{"compound": "(100) tetragonal MgHf2Ni2 surface", "space_group": "P4/mbm", "system": "14.4 Å thick film", "method": "HSE06", "remark": "doubtful: it includes the strain energy of another functional's geometry", "surface energy [J/m²]": 2.01}
{"compound": "(001) tetragonal PdAg2 surface", "space_group": "I4/mmm", "system": "17.8 Å thick film", "method": "LDA", "surface energy [J/m²]": 1.35}
{"compound": "tetragonal La2Cu2Ga", "space_group": "P4/mbm", "method": "optB86b-vdW", "density of states within about 0.2 eV of the Fermi level [states/eV per atom]": 0.733}
{"compound": "monoclinic CsSbF4 (cesium tetrafluoroantimonate(III))", "space_group": "C2", "system": "(100) surface plane, 3.8 Å thick film", "method": "r²SCAN+D3(BJ)-ATM", "surface energy [J/m²]": 0.18}
{"compound": "trigonal BaLaPd2As2", "space_group": "P-3m1", "method": "vdW-DF-cx", "density of states within about 0.4 eV of the Fermi level [states/eV per atom]": 0.371}
{"compound": "TaWS2Se2", "space_group": "R3m", "system": "As substituting for S (next to 3 W), 12.5% As", "method": "r²SCAN+D3(BJ)", "lattice constant a [Å]": 3.330, "lattice constant c [Å]": 37.48, "mean distance from the doped site to its 3 nearest neighbours [Å]": 2.531, "change in volume per atom [%]": 0.579}
{"compound": "Ru2CoCuAl2", "space_group": "P4/mmm", "system": "(110) surface, 6.1 Å film", "method": "PBEsol", "surface energy [J/m²]": 2.41}
{"compound": "tetragonal La2Au4Ga3Si", "space_group": "P-4m2", "system": "Si_Ga[0] (4-fold site), calculated in a cell of 30 atoms", "method": "PBEsol", "density of states within about 0.4 eV of the Fermi level [states/eV per atom]": 0.490}
{"compound": "monoclinic Au3Ag4Sn2", "space_group": "C2/m", "system": "V_Au[0] (next to 8 Ag and 4 Sn), calculated in a cell of 36 atoms", "method": "PBEsol", "density of states within about 0.4 eV of the Fermi level [states/eV per atom]": 0.313}
{"compound": "A15 Nb3Pt", "system": "Si_Pt, 1 in every 8 substituted", "method": "r2SCAN", "substitution energy [eV]": -0.36}
{"compound": "CaYAgS3", "space_group": "P21/m", "system": "(100) surface, 21.9 Å film", "method": "PBEsol", "surface energy [J/m²]": 0.90}
{"compound": "Tl2CdGeS4", "space_group": "I-42m", "system": "(100) surface, 3.8 Å film", "method": "MGGAC", "ionization potential [eV]": 6.08}
{"compound": "(100) tetragonal ordered Sn0.8Ge0.2Se surface", "space_group": "I4", "system": "13.9 Å thick film", "method": "PBEsol", "surface energy [J/m²]": 0.30}
{"compound": "monoclinic K2PdZn2Cl8", "space_group": "C2/m", "method": "PBEsol", "formation energy [eV per atom]": -1.27}
{"compound": "Au2Ag2GaSn7", "space_group": "P1", "system": "far pair", "method": "MS-B86bl", "remark": "doubtful: it includes the strain energy of another functional's geometry", "interaction energy of the pair (negative for attraction) [eV]": 0.015}
{"compound": "monoclinic Ag2InGaSe2Te2", "space_group": "C2", "method": "PBEsol", "remark": "doubtful: the gap is so narrow that the bands may be crossed or inverted", "calculated smallest direct gap [eV]": 0.138}
{"compound": "(10-10) rhombohedral TaMo7 surface", "space_group": "R-3m", "system": "6.4 Å thick film", "method": "PBEsol", "surface energy [J/m²]": 3.45}
{"compound": "(100) tetragonal NiAl2 surface", "space_group": "I4/mmm", "system": "8.0 Å thick film", "method": "EAM (force field)", "surface energy [J/m²]": 1.36}
{"compound": "monoclinic HfZr2VTe8", "space_group": "P2/m", "method": "r²SCAN+D3(BJ)", "density of states within about 0.4 eV of the Fermi level [states/eV per atom]": 0.367, "spin polarisation near the Fermi level [%]": 40.74, "largest spin moment on one atom [μB]": 1.898}
{"compound": "MgPd6Ga8", "system": "thin (10-11)-oriented layer, thickness t ≈ 12 Å (ordered-cell indices), In substitution at the outermost Ga sites", "method": "PBEsol", "mean distance to the nearest neighbour [Å]": 2.505, "height between the outermost atoms [Å]": 10.97, "distance from a replaced site to the nearest atom of the rest of the film [Å]": 2.634}
{"compound": "fluorite-type PtSn2", "space_group": "Fm-3m", "system": "Zr_Sn, 1 in every 16 substituted", "method": "MACE-MPA-0 (machine-learned potential)", "substitution energy [eV]": -1.31}
{"compound": "Si2Te", "system": "freestanding sheet", "method": "r²SCAN+SOC", "ionization potential [eV]": 4.17}
{"compound": "Y3InO", "space_group": "Pm-3m", "system": "Sn substituting for In, 1 in 8", "method": "r2SCAN", "substitution energy [eV]": 0.03}
{"compound": "cubic AgBC4N4 (silver tetracyanoborate)", "space_group": "P-43m", "system": "Zn_N, 1 in every 16 substituted", "method": "r2SCAN", "mean distance from the doped site to its nearest neighbour [Å]": 1.885, "change in volume per atom [%]": -0.118}